DFT results

r2SCAN+rVV10 run on rhombohedral Mg2SeBr2 in R-3m finished: √⟨u_c²⟩ of Mg at 298 K = 0.128 Å, r.m.s. amplitude of thermal vibration of Mg transverse to the c-axis at T = 298 K = 0.110 Å, √⟨u_c²⟩ of Se at 298 K = 0.108 Å, r.m.s. amplitude of thermal vibration of Se transverse to the c-axis at T = 298 K = 0.093 Å, √⟨u_c²⟩ of Br at 298 K = 0.114 Å, r.m.s. amplitude of thermal vibration of Br transverse to the c-axis at T = 298 K = 0.112 Å
r2SCAN+rVV10 run on KYGeS4 in P21 finished: √⟨u_a²⟩ of K at 298 K = 0.175 Å, root-mean-square displacement of potassium atoms along b at 298 K = 0.182 Å, √⟨u_c²⟩ of K at 298 K = 0.126 Å, √⟨u_a²⟩ of Y at 298 K = 0.093 Å, root-mean-square displacement of yttrium atoms along b at 298 K = 0.104 Å, √⟨u_c²⟩ of Y at 298 K = 0.109 Å
DFT (r2SCAN) run on Ca2Zn2As3 in C2/m finished: √⟨u_a²⟩ of As at 298 K = 0.091 Å, root-mean-square displacement of arsenic atoms along b at 298 K = 0.092 Å, √⟨u_c²⟩ of As at 298 K = 0.087 Å
r2SCAN+U run on RbRa2Ni2F9 in R3m finished: √⟨u_c²⟩ of F at 298 K = 0.114 Å, r.m.s. amplitude of thermal vibration of F transverse to the c-axis at T = 298 K = 0.114 Å
r2SCAN+rVV10 run on orthorhombic LaO(NO3) in Pcca finished: √⟨u_a²⟩ of La at 298 K = 0.072 Å, root-mean-square displacement of lanthanum atoms along b at 298 K = 0.093 Å, √⟨u_c²⟩ of La at 298 K = 0.072 Å, √⟨u_a²⟩ of N at 298 K = 0.115 Å, root-mean-square displacement of nitrogen atoms along b at 298 K = 0.093 Å, √⟨u_c²⟩ of N at 298 K = 0.124 Å
DFT (r2SCAN) run on orthorhombic Sr2ScAlO5 in Ima2 finished: √⟨u_a²⟩ of Sr at 298 K = 0.077 Å, root-mean-square displacement of strontium atoms along b at 298 K = 0.081 Å, √⟨u_c²⟩ of Sr at 298 K = 0.098 Å, √⟨u_a²⟩ of Sc at 298 K = 0.086 Å, root-mean-square displacement of scandium atoms along b at 298 K = 0.058 Å, √⟨u_c²⟩ of Sc at 298 K = 0.059 Å
DFT (r2SCAN) run on tetragonal Ba2AgTeO6 in I4/m finished: √⟨u_c²⟩ of Ag at 298 K = 0.092 Å, r.m.s. amplitude of thermal vibration of Ag transverse to the c-axis at T = 298 K = 0.071 Å, √⟨u_c²⟩ of Ba at 298 K = 0.101 Å, r.m.s. amplitude of thermal vibration of Ba transverse to the c-axis at T = 298 K = 0.086 Å, √⟨u_c²⟩ of Te at 298 K = 0.070 Å, r.m.s. amplitude of thermal vibration of Te transverse to the c-axis at T = 298 K = 0.063 Å
DFT (r2SCAN) run on triclinic Ga7AlO12 in P-1 finished: √⟨u_a²⟩ of O at 298 K = 0.071 Å, root-mean-square displacement of oxygen atoms along b at 298 K = 0.071 Å, √⟨u_c²⟩ of O at 298 K = 0.070 Å